Calculated properties

DFT (r2SCAN) gives the (331) surface of Os2TaAl (Fm-3m) an E_vac − EF of 4.67 eV.
DFT (r2SCAN) gives the (210) surface plane of V₂P (divanadium phosphide) (Pnma, no. 62) an E_vac − EF of 4.44 eV.
r2SCAN+rVV10 predicts that the (101) surface of Ba2Sb (I4/mmm) has an E_vac − EF of 2.37 eV.
DFT (r2SCAN) gives the (310) surface plane of TcN (technetium mononitride) (Pm-3m, no. 221) an E_vac − EF of 4.47 eV.
DFT (r2SCAN) predicts that the (010) surface of Hf5TiN5 (C2/m) has an E_vac − EF of 2.87 eV.
r2SCAN+rVV10 gives a (10-14)-oriented KTiTe₂ surface (R-3m, no. 166) an E_vac − EF of 3.71 eV.
DFT (r2SCAN) predicts that the (331) surface of Mn2NiZn (Fm-3m) has an E_vac − EF of 4.18 eV.
DFT (r2SCAN) gives a (110)-oriented NbVMn₄ surface (F-43m, no. 216) an E_vac − EF of 3.96 eV.
DFT (PBEsol) predicts that a (100)-oriented SrFeAlTiN₂ surface (P2₁/m, no. 11) has an E_vac − EF of 3.27 eV.
r2SCAN+rVV10 gives a (001)-oriented SrPd₂Bi surface (Pmmn, no. 59) an E_vac − EF of 2.54 eV.
DFT (r2SCAN) gives a (511)-oriented FeNi₂ surface (Cmmm, no. 65) an E_vac − EF of 4.64 eV.
DFT (PBEsol) predicts that the (310) surface of Fe4Be3Si (I4/mcm) has an E_vac − EF of 4.51 eV.
DFT (r2SCAN) predicts that the (02-21) surface of FeRu (R-3m) has an E_vac − EF of 4.62 eV.
DFT (r2SCAN) predicts that the (001) surface of Mn2Cu (Fddd) has an E_vac − EF of 4.73 eV.
DFT (r2SCAN) gives a (001)-oriented ScNi₂Pd₄ surface (P2₁/m, no. 11) an E_vac − EF of 4.72 eV.
r2SCAN+rVV10 predicts that the (0001) surface of TlGeTe (R-3m) has an E_vac − EF of 5.34 eV.
DFT (r2SCAN) predicts that the (210) surface of DyPtAu (Pnma) has an E_vac − EF of 3.83 eV.
r2SCAN+rVV10 gives a (112)-oriented ZrNbFe₂Co₂Ga₂ surface (P-4m2, no. 115) an E_vac − EF of 4.47 eV.
DFT (PBEsol) predicts that a (211)-oriented LuCr₂Ga₄ surface (I4/mmm, no. 139) has an E_vac − EF of 4.35 eV.
DFT (r2SCAN) predicts that a (210)-oriented ReCoB surface (Pnma, no. 62) (nonmagnetic calculation) has an E_vac − EF of 5.23 eV.
DFT (r2SCAN) gives a (201)-oriented Hf₂Ti₂C₃ surface (C2/m, no. 12) an E_vac − EF of 3.43 eV.
r2SCAN+rVV10 predicts that a (101)-oriented InSn₃Sb surface (Imma, no. 74) has an E_vac − EF of 4.41 eV.
DFT (r2SCAN) predicts that a (101)-oriented ZrNbSi surface (Pnma, no. 62) has an E_vac − EF of 3.83 eV.
DFT (r2SCAN) gives a (311)-oriented Fe₃Co₄ surface (C2/m, no. 12) an E_vac − EF of 4.87 eV.